[PBEsol] LuGaAl2Se6 (space group R3m): C13 = 10.51 GPa, C33 = 33.38 GPa, C44 = 8.01 GPa, Poisson's ratio (Voigt–Reuss–Hill average) = 0.266, polycrystalline longitudinal elastic wave velocity vl = 3.199 km s⁻¹, polycrystalline transverse sound velocity = 1.807 km s⁻¹
[PBEsol] Mg2AsSbO6 (space group R-3): C13 = 80.60 GPa, C33 = 187.3 GPa, C44 = 64.27 GPa, Poisson's ratio (Voigt–Reuss–Hill average) = 0.270, polycrystalline longitudinal elastic wave velocity vl = 7.037 km s⁻¹, polycrystalline transverse sound velocity = 3.948 km s⁻¹
[PBEsol] BaRh2Cu (space group R-3m): C13 = 21.40 GPa, C33 = 119.4 GPa, C44 = 9.68 GPa, ħω_p (directional average) = 2.641 eV, ħω_p,ab = 3.212 eV, (ρλ)_avg over directions = 17.98 10⁻¹⁶ Ω m²
[PBEsol] K3F2Cl (space group P-3m1): C13 = 19.61 GPa, C33 = 41.10 GPa, C44 = 19.51 GPa, Poisson's ratio (Voigt–Reuss–Hill average) = 0.272, polycrystalline longitudinal elastic wave velocity vl = 4.387 km s⁻¹, polycrystalline transverse sound velocity = 2.455 km s⁻¹
[HSE06] NiAg2 (space group I4/mmm): C13 = 109.5 GPa, C33 = 120.0 GPa, C44 = 63.70 GPa, Poisson's ratio (Voigt–Reuss–Hill average) = 0.381, polycrystalline longitudinal elastic wave velocity vl = 3.893 km s⁻¹, polycrystalline transverse sound velocity = 1.706 km s⁻¹
[PBEsol] Sr3Ga2O6 (space group I4/mmm): C13 = 64.47 GPa, C33 = 215.7 GPa, C44 = 58.60 GPa, Poisson's ratio (Voigt–Reuss–Hill average) = 0.299
[PBEsol] TaRu2Cu (space group I-4m2): C13 = 206.8 GPa, C33 = 376.4 GPa, C44 = 127.6 GPa, ħω_p (directional average) = 3.885 eV, ħω_p,ab = 4.117 eV, c-axis unscreened plasma energy = 3.372 eV
[HSE06] Mo2Al (space group P-3m1): C13 = 117.0 GPa, C33 = 405.1 GPa, C44 = 88.26 GPa, Poisson's ratio (Voigt–Reuss–Hill average) = 0.301, polycrystalline longitudinal elastic wave velocity vl = 6.730 km s⁻¹, polycrystalline transverse sound velocity = 3.590 km s⁻¹
[PBEsol] YLuNbAsO8 (space group I-4m2): C13 = 91.20 GPa, C33 = 314.9 GPa, C44 = 40.88 GPa, Poisson's ratio (Voigt–Reuss–Hill average) = 0.340, polycrystalline longitudinal elastic wave velocity vl = 5.950 km s⁻¹, polycrystalline transverse sound velocity = 2.933 km s⁻¹
[PBEsol] WRuN2 (space group P3m1): C13 = 262.3 GPa, C33 = 614.0 GPa, C44 = 58.37 GPa, ħω_p (directional average) = 4.758 eV, ħω_p,ab = 4.600 eV, c-axis unscreened plasma energy = 5.061 eV
[PBEsol] GaAl6As7 (space group I-4m2): C13 = 53.66 GPa, C33 = 107.6 GPa, C44 = 51.71 GPa, Poisson's ratio (Voigt–Reuss–Hill average) = 0.265, theoretical Vickers hardness (Hv, empirical model) = 6.052 GPa, polycrystalline longitudinal elastic wave velocity vl = 5.646 km s⁻¹
[PBEsol] B2NP (space group I-42d): C13 = 126.2 GPa, C33 = 462.4 GPa, C44 = 258.8 GPa, Poisson's ratio (Voigt–Reuss–Hill average) = 0.146, theoretical Vickers hardness (Hv, empirical model) = 34.01 GPa, polycrystalline longitudinal elastic wave velocity vl = 12.93 km s⁻¹
[PBEsol] BeZnS2 (space group P-4m2): C13 = 67.51 GPa, C33 = 133.6 GPa, C44 = 60.65 GPa, Poisson's ratio (Voigt–Reuss–Hill average) = 0.275, polycrystalline longitudinal elastic wave velocity vl = 6.580 km s⁻¹, polycrystalline transverse sound velocity = 3.667 km s⁻¹
[PBEsol] RaSrSTe (space group R3m): C13 = 28.66 GPa, C33 = 61.60 GPa, C44 = 30.90 GPa, Poisson's ratio (Voigt–Reuss–Hill average) = 0.263, polycrystalline longitudinal elastic wave velocity vl = 3.479 km s⁻¹, polycrystalline transverse sound velocity = 1.972 km s⁻¹
[PBEsol] Fe3SnAl2 (space group P4/mmm): C13 = 136.1 GPa, C33 = 294.4 GPa, C44 = 124.9 GPa, maximum atom-resolved spin moment = 0.748 μB, Poisson's ratio (Voigt–Reuss–Hill average) = 0.265, polycrystalline longitudinal elastic wave velocity vl = 6.549 km s⁻¹
[PBEsol] Ru2GeGa (space group P4/mmm): C13 = 153.7 GPa, C33 = 378.4 GPa, C44 = 65.66 GPa, ħω_p (directional average) = 7.025 eV, ħω_p,ab = 7.094 eV, c-axis unscreened plasma energy = 6.883 eV
[PBEsol] Al2AsSb (space group R-3m): C13 = 53.36 GPa, C33 = 131.0 GPa, C44 = 45.48 GPa, Poisson's ratio (Voigt–Reuss–Hill average) = 0.300, polycrystalline longitudinal elastic wave velocity vl = 4.964 km s⁻¹, polycrystalline transverse sound velocity = 2.655 km s⁻¹
[BEEF-vdW] ScRh2Ag (space group P4/mmm): C13 = 122.6 GPa, C33 = 178.2 GPa, C44 = 80.31 GPa, Poisson's ratio (Voigt–Reuss–Hill average) = 0.324, polycrystalline longitudinal elastic wave velocity vl = 4.810 km s⁻¹, polycrystalline transverse sound velocity = 2.452 km s⁻¹
[r2SCAN+D3(BJ)] AlGa3O4F4 (space group P3m1): C13 = 46.38 GPa, C33 = 437.7 GPa, C44 = 55.66 GPa, Poisson's ratio (Voigt–Reuss–Hill average) = 0.322
[PBEsol] Al7P5As2 (space group R3m): C13 = 44.26 GPa, C33 = 158.8 GPa, C44 = 38.53 GPa, Poisson's ratio (Voigt–Reuss–Hill average) = 0.274, theoretical Vickers hardness (Hv, empirical model) = 6.618 GPa, polycrystalline longitudinal elastic wave velocity vl = 7.128 km s⁻¹
[PBEsol] MgCdHgTe3 (space group P-4m2): C13 = 34.05 GPa, C33 = 48.68 GPa, C44 = 18.14 GPa, Poisson's ratio (Voigt–Reuss–Hill average) = 0.350, polycrystalline longitudinal elastic wave velocity vl = 3.120 km s⁻¹, polycrystalline transverse sound velocity = 1.497 km s⁻¹
[PBEsol] Ba2HFBr2 (space group P-4m2): C13 = 30.52 GPa, C33 = 49.56 GPa, C44 = 19.14 GPa, Poisson's ratio (Voigt–Reuss–Hill average) = 0.295, polycrystalline longitudinal elastic wave velocity vl = 3.516 km s⁻¹, polycrystalline transverse sound velocity = 1.897 km s⁻¹
[PBEsol] Li2SrPbAs2 (space group P-3m1): C13 = 33.38 GPa, C33 = 56.37 GPa, C44 = 37.50 GPa, median photon energy of the optical transitions = 2.029 eV, Poisson's ratio (Voigt–Reuss–Hill average) = 0.222, polycrystalline longitudinal elastic wave velocity vl = 3.893 km s⁻¹
[PBEsol] ScHfP2 (space group R-3m): C13 = 89.99 GPa, C33 = 199.0 GPa, C44 = 108.5 GPa, ħω_p (directional average) = 5.522 eV, ħω_p,ab = 5.635 eV, c-axis unscreened plasma energy = 5.290 eV